Calculated properties

| Formula | System | Theory | Remark | Result |
|---|---|---|---|---|
| α-cristobalite SiO2(101) with 4.9 single silanols per nm², after adding 4.9 HCl per nm² | one impact of a neutral 25 eV Ar atom, incident along the normal, aimed at a point 0.1 Å from the highest Si atom, on a line that passes 1.42 Å from Cl 2.3 Å above the top and 0.07 Å from H 0.8 Å above the top, slab at 0 K | PBEsol on r2SCAN geometries | not checked against measurements; one trajectory, not a mean | ΔE from the pre-impact slab and free projectile to the relaxed slab and everything that left it, at rest 1.30 eV |
| Si(100)-(2×1), with one Br on each dimer atom | one impact of a neutral 25 eV Cl atom, incident along the normal, aimed at a point 0.1 Å from the highest Si atom, on a line that passes 0.77 Å from Br 2.1 Å above the top and 0.10 Å from Si at the top, slab at 0 K | PBEsol on r2SCAN geometries | not checked against measurements; one trajectory, not a mean | ΔE from the pre-impact slab and free projectile to the relaxed slab and everything that left it, at rest 3.22 eV |
| uncovered W(110) substrate | one impact of a neutral 75 eV Ar atom, 0 K slab, normal-incidence trajectory whose line lies 0.87 Å from one W at the top and 0.84 Å from another W 2.1 Å under the top | r2SCAN+rVV10 on r2SCAN geometries | not checked against measurements; a longer run might end differently; one trajectory, not a mean | ΔE from the pre-impact slab and free projectile to the relaxed slab and everything that left it, at rest 3.62 eV |
| bare monoclinic HfO2(-111) | one impact of a neutral 25 eV Ne atom, incident along the normal, on a line that passes 0.80 Å from O 1.2 Å below the top and 1.59 Å from Hf 1.2 Å below the top, slab at 0 K | RPBE on r2SCAN geometries | not checked against measurements; one trajectory, not a mean | ΔE_lasting = E(relaxed slab with Ne) + E(whatever left it, at rest) − E(untouched slab) − E(free Ne) 2.88 eV |
| pristine Si0.5Ge0.5(100) in the p(2×2) asymmetric-dimer configuration | one impact of a neutral 25 eV Ar atom, incident along the normal, aimed at a point 0.1 Å from the highest Si atom, on a line that passes 0.10 Å from Si 0.9 Å below the top and 1.97 Å from Ge 3.1 Å below the top, slab at 0 K | RPBE on r2SCAN geometries | not checked against measurements; not converged with the k-mesh; one trajectory, not a mean | ΔE from the pre-impact slab and free projectile to the relaxed slab and everything that left it, at rest 5.09 eV |